HISS gives an O vacancy near the (11-20)-oriented 4H-SiC/SiO2 interface (2-coordinated site (all Si) in amorphous SiO2, 3.9 Å away from interface 1) (remark: one site in one model; a metastable level in HSE06; not converged with the cell's size; the same calculation in HSE06 missed its lab check) a transition level above valence band of 4H-SiC (+2/+1) of 0.94 eV.
r²SCAN gives interstitial H near the interface of Al2O3 on 4H-SiC(0001) (4.8 Å into the 4H-SiC from interface 2, the C face, (000-1), of 4H-SiC against Al2O3, bonded to 1 C + 1 Si at charge +1, bonded to 3 Si at charge -1) (remark: one site in one model; the same calculation in HSE06 missed its lab check) a transition level above valence band of 4H-SiC (+1/-1) of 1.36 eV.